Calculated properties

bare (100) face of Si with tilted dimers in p(2×2) periodicity, one impact of a neutral 25 eV Kr atom, at normal incidence, lateral offsets 1.79 Å from Si at the top and 0.84 Å from Si 1.4 Å down from the top, surface at 0 K
functional: r²SCAN
remark: not checked against measurements; not converged with the k-mesh; one trajectory, not a mean
lasting energy change (of the relaxed slab and whatever left it, at rest, over the untouched slab and the free projectile): 2.16 eV

fluorinated (-111) surface of monoclinic HfO2, carrying 18.3 F per nm², after 4.6 exchanges per nm², each of an O for 2 F, one impact of a neutral 50 eV Ar atom, polar angle 0°, aim 0.1 Å from highest Hf, trajectory clearing an F at 1.2 Å above the top by 1.35 Å and an F at 1.0 Å above the top by 1.67 Å, T_slab = 0 K
functional: r²SCAN+rVV10 on r²SCAN geometries
remark: not checked against measurements; a longer run might end differently; one trajectory, not a mean
lasting energy change (of the relaxed slab and whatever left it, at rest, over the untouched slab and the free projectile): 3.19 eV

amorphous SiO2 with free OH at a surface density of 1.4 groups/nm², one impact of a neutral 35 eV Ar atom, perpendicular impact, aimed 0.34 Å laterally from an O atom lying 0.6 Å beneath the top and 1.46 Å from a Si atom 1.2 Å beneath the top, 0 K slab
functional: r²SCAN+rVV10 on r²SCAN geometries
remark: not checked against measurements; one trajectory, not a mean; a learned potential made the glass
lasting energy change (of the relaxed slab holding the Ar and whatever left it, at rest, over the untouched slab and the free projectile): 2.51 eV